Task: estimate the r²SCAN+rVV10 result for a (0001)-oriented HgAl₂Se₂ surface (R3̄m) (remark: from the mean of two faces 0.3 eV apart).
Answer: electron affinity (semilocal DFT) 4.21 eV and semilocal ionization energy 5.73 eV

Q: What does r²SCAN+rVV10 give for HfTi₂O₆ (Pbcn)?
A: The volume per atom is 10 Å3/atom.

Q: What does the study of a defect (r²SCAN+rVV10, against HSE06's band edges) give for Gaᵢ in CuHg₂InSe₄ (Cm)?
A: The defect formation energy E_f (EF at midgap, most favorable chemical potentials) is 1.25 eV and the formation energy of the interstitial with the Fermi level at midgap, referenced to the pure element is 0.16 eV.

Q: What does r²SCAN+rVV10 give for Na₅YO₄ (Pmmn)?
A: The shear modulus is 23 GPa and the elastic modulus is 60 GPa.

Q: What does r2SCAN give for La2Au (Pnma) (remark: +1.76 eV on another face)?
A: The ΔE(H*) − ΔE(CO*) computed with r2SCAN is 1.96 eV.

Q: What does r2SCAN give for CaB6O10 (P21/c)?
A: The volume per atom is 10 Å3/atom.

Q: What does r2SCAN give for chalcopyrite magnesium silicon arsenide?
A: The formation energy per atom is -0.4 eV per atom.

Q: What does DD-RSH-CAM give for tetragonal lead tin fluoride?
A: The calculated Eg (DD-RSH-CAM) is 5.49 eV.
As measured, PbSnF4 (fluorite, Fm-3m) has a band gap of 3.5 eV (quenched to room temperature).

Task: estimate the r²SCAN, harmonic result for BaCuScS3 (Cmcm).
Answer: lowest optical phonon frequency ω_opt(Γ) in r2SCAN (< 0 if imaginary) 65 cm⁻¹, ω_max(Γ) (r2SCAN, no LO-TO splitting) 316 cm⁻¹, lowest phonon frequency at cell-doubling wave vectors from r2SCAN (negative values denote imaginary modes) 41 cm⁻¹, softest unstable phonon frequency calculated with the r2SCAN functional (negative, or 0 if there is none) 0 cm⁻¹, highest frequency in the r²SCAN phonon dispersion 348 cm⁻¹ and ⟨ωph⟩ (r2SCAN) 186 cm⁻¹

Task: estimate the r²SCAN+rVV10 result for AgBi5Nb4O18 (Cm).
Answer: shear modulus 52 GPa and elastic modulus 128 GPa

Task: estimate the HSE06+D3 result for HgSnB₄C₁₆N₁₆ (P3̄m1).
Answer: total magnetic moment per atom 0.0 μB per atom

Task: estimate the r2SCAN result for La₃Tb (I4/mmm).
Answer: volume per atom 36 Å3/atom

Task: estimate the the study of a defect (r²SCAN, against HSE06's band edges) result for Znᵢ in Sr₂Ga₂O₅ (Pbca).
Answer: defect formation energy E_f (EF at midgap, most favorable chemical potentials) 0.75 eV and formation energy of the interstitial with the Fermi level at midgap, referenced to the pure element 0.73 eV

Q: What does HSE06 give for LuBi₃O₆ (Ia3̄)?
A: The calculated Eg (direct) is 3.58 eV.

Task: estimate the r2SCAN result for Lu16HfZr15O56 (Cm).
Answer: volume per atom 16 Å3/atom

Q: What does PBEsol give for Mn₅B₆ (Cmmm)?
A: The B0 is 277 GPa.